Computed values

- oxygen vacancy in TiN(001)/m-HfO2(010)/TiN(001) stack with 7.5 extra O atoms per nm², interface #2, 2.1 Å from the electrode's outermost atomic layer, first shell of 2 Hf and 1 Ti, 9.4×10¹³/cm²: HSE06 (remark: one site in one model) number of electrons transferred from the defect to the electrode (Bader) 1.03
- O_i in an W(110)/a-HfO2/W(110) stack, 2.2 Å from the outermost atomic plane of the electrode at interface 2, 8.8×10¹³ cm⁻²: LAK (remark: one site in one model; includes another atom's leaving its site) number of electrons transferred from the defect to the electrode (Bader) -0.97, Q_Bader(O) -1.35 e
- Mo on Al's site in a stack of amorphous Al2O3 between Mo(110) electrodes with 6.2 more O per nm², 1.9 Å from the electrode's outer plane at interface 1, at a site bonded to 5 O, 8.9×10¹³ per cm²: LAK (remark: one site in one model; includes another atom's leaving its site) number of electrons transferred from the defect to the electrode (Bader) -0.32, Q_Bader(Mo) 1.28 e
- oxygen vacancy in TiN(001)/a-SiO2/TiN(001) stack with 1.7 extra O atoms per nm², amorphous SiO2 region, 3.8 Å away from the last atomic plane of the electrode at interface 2, bonded to 2×Si, 8.6×10¹³ cm⁻²: LAK (remark: one site in one model) number of electrons transferred from the defect to the electrode (Bader) 0.03
- O vacancy in an W(110)/amorphous Al2O3/W(110) stack with 6.2 more O per nm², interface #2, 1.4 Å from the electrode's outermost atomic layer, first shell of 1 Al and 3 W, 8.8×10¹³/cm²: r2SCAN (remark: one site in one model) number of electrons transferred from the defect to the electrode (Bader) 1.12, shortest W-W distance across the vacancy 2.58 angstrom
- substitutional N at the O site in an amorphous Al2O3 stack between TaN(001) electrodes, interface #1, 2.1 Å from the electrode's outermost atomic layer, first shell of 2 Al and 1 Ta, 8.0×10¹³/cm²: HSE06 (remark: one site in one model) number of electrons transferred from the defect to the electrode (Bader) -0.46, Q_Bader(N) -2.15 e
- C on O's site in a stack of amorphous Al2O3 between TiN(001) electrodes, 2.1 Å from the electrode's outer plane at interface 1, at a site bonded to 3 Al + 1 Ti, 8.6×10¹³ per cm²: LAK (remark: one site in one model) number of electrons transferred from the defect to the electrode (Bader) -0.86, Q_Bader(C) -2.55 e
- N on O's site in a stack of amorphous SiO2 between Ru(0001) electrodes with 1.1 more O per nm², 1.2 Å from the electrode's outer plane at interface 1, at a site bonded to 1 Ru + 1 Si, 10.5×10¹³ per cm²: PBEsol (remark: one site in one model; the defect moves or rebonds away from this site) number of electrons transferred from the defect to the electrode (Bader) -0.17, Q_Bader(N) -1.42 e
- interstitial N in a stack of monoclinic ZrO2(010) between TiN(001) electrodes with 5.5 more O per nm², 0.7 Å from the electrode's outer plane at interface 1, 9.2×10¹³ per cm²: LAK (remark: one site in one model) number of electrons transferred from the defect to the electrode (Bader) -0.97, Q_Bader(N) -1.00 e
- interstitial N in a stack of orthorhombic Hf0.5Zr0.5O2 between TiN(111) electrodes with 5.6 more O per nm², 1.5 Å from the outermost atomic plane of the electrode at interface 1, 6.3×10¹³ cm⁻²: PBEsol (remark: one site in one model; the defect moves or rebonds away from this site) number of electrons transferred from the defect to the electrode (Bader) -0.34, Q_Bader(N) -1.73 e
- O interstitial in a TiN(001)/amorphous Ta2O5/TiN(001) stack with 5.2 additional O per nm², 1.8 Å from the outermost atomic plane of the electrode at interface 2, 8.6×10¹³ cm⁻²: PBEsol (remark: one site in one model; includes another atom's leaving its site) number of electrons transferred from the defect to the electrode (Bader) -1.31, Q_Bader(O) -0.98 e
- Cl on O's site in a stack of monoclinic HfO2(001) between Ti3AlC(001) electrodes, 2.2 Å from the electrode's outer plane at interface 1, at a site bonded to 2 Hf + 1 Ti, 7.5×10¹³ per cm²: HSE06 (remark: one site in one model; the defect moves or rebonds away from this site; run without spin) number of electrons transferred from the defect to the electrode (Bader) 0.05, Q_Bader(Cl) -0.97 e
- O vacancy in a stack of orthorhombic Hf0.5Zr0.5O2 between W(001) electrodes with 6.0 more O per nm², interface #2, 1.4 Å from the electrode's outermost atomic layer, first shell of 1 Hf and 2 W, 7.5×10¹³/cm²: LAK (remark: one site in one model; the defect moves or rebonds away from this site; includes another atom's leaving its site) number of electrons transferred from the defect to the electrode (Bader) 0.88
- Si on Hf's site in a stack of monoclinic HfO2(010) between Mo(110) electrodes, 2.9 Å from the electrode's outer plane at interface 1, at a site bonded to 1 Mo + 5 O, 9.4×10¹³ per cm²: HSE06 (remark: one site in one model; includes another atom's leaving its site) number of electrons transferred from the defect to the electrode (Bader) -0.84, Q_Bader(Si) 1.98 e
- Al on Hf's site in a stack of monoclinic HfO2(001) between TaN(001) electrodes, 3.2 Å from the electrode's outer plane at interface 1, in the monoclinic HfO2, at a site bonded to 1 N + 6 O, 7.5×10¹³ per cm²: LAK (remark: one site in one model; the defect moves or rebonds away from this site; includes another atom's leaving its site) number of electrons transferred from the defect to the electrode (Bader) -0.56, Q_Bader(Al) 1.68 e
- Al on Hf's site in a stack of amorphous HfO2 and amorphous SiO2 between TiN(001) electrodes with 1.7 more O per nm², interface 1 (with the amorphous HfO2), 2.4 Å from the electrode's outermost plane, site with 1 N + 6 O neighbours, 8.6×10¹³ per cm²: PBEsol (remark: one site in one model) number of electrons transferred from the defect to the electrode (Bader) -0.34, Q_Bader(Al) 2.52 e
- C doping on the O site in an amorphous Al2O3 capacitor stack with Ru(0001) electrodes on both sides, interface #1, 1.3 Å from the electrode's outermost atomic layer, first shell of 2 Al and 1 Ru, 10.5×10¹³/cm²: r2SCAN (remark: one site in one model; the defect moves or rebonds away from this site) number of electrons transferred from the defect to the electrode (Bader) 0.40, C–Ru bond length, the shortest bond of the C atom 1.97 angstrom, Q_Bader(C) -1.11 e
- O vacancy in an m-HfO2(010) stack contacted on both sides by Pt(111) electrodes, interface #2, 2.1 Å from the electrode's outermost atomic layer, first shell of 3 Hf and 1 Pt, 9.4×10¹³/cm²: PBEsol (remark: one site in one model) number of electrons transferred from the defect to the electrode (Bader) 0.78
- C doping on the O site in an amorphous HfO2 capacitor stack with Ru(0001) electrodes on both sides, interface #1, 1.3 Å from the electrode's outermost atomic layer, first shell of 3 Hf and 1 Ru, 10.5×10¹³/cm²: LAK (remark: one site in one model; the defect moves or rebonds away from this site; includes another atom's leaving its site) number of electrons transferred from the defect to the electrode (Bader) -0.05, Q_Bader(C) -1.21 e